Task: estimate the r²SCAN result for Nb self-diffusion along the Σ5 (310)[001] symmetric tilt grain boundary in bcc Nb (remark: this method missed its lab check).
Answer: migration barrier of the Nb vacancy (along [001]) 0.14 eV, migration barrier of the Nb vacancy (along [1-30]) 0.14 eV and migration barrier of the Nb self-interstitial (along [001]) 0.02 eV